Simulation summary

| crystal | symmetry | case | method | remark | result |
|---|---|---|---|---|---|
| Co₅Cu₂V | I4/mmm | - | PBEsol | doubtful | DOS within ~0.2 eV of EF 1.338 states/eV per atom; spin polarization around the Fermi energy -51.57 %; largest atomic spin magnetic moment 1.136 μ_B |
| Co₂GaHf₂InIr₂ | P4̄m2 | under biaxial strain of +2% in the (001) plane | r²SCAN | - | DOS within ~0.2 eV of EF 0.591 states/eV per atom; average of the two in-plane principal stresses (tension taken as positive) 6.854 GPa |
| CrRu₃ | Pm3̄m | - | LDA | - | DOS within ~0.2 eV of EF 1.090 states/eV per atom; mean carrier speed at the Fermi energy 4.372 10⁵ m/s |
| BaCu₂Ga₂Y | P3̄m1 | under uniaxial strain of +2.4% in the [11̄00] direction, other dimensions fixed | PBEsol | - | DOS within ~0.2 eV of EF 0.689 states/eV per atom; E(ε) − E(0) 3.633 meV atom⁻¹; uniaxial stress (+ tensile, − compressive) 2.332 GPa |